Calculated properties

| Compound | Case | Functional | Remark | Relative energy with respect to bulk rutile (P42/mnm) and isolated HF and H₂O molecules at 0 K [meV per cation] |
|---|---|---|---|---|
| 10-cation-layer rutile (P42/mnm) TiO₂(001) slab in vacuum | 2×2 supercell of 84 Å², on each face 4 O sites each replaced by 2 F | PBEsol on r²SCAN+rVV10 geometries | not checked against measurements; these methods wrongly put other TiO2 phases below rutile | -44.6 |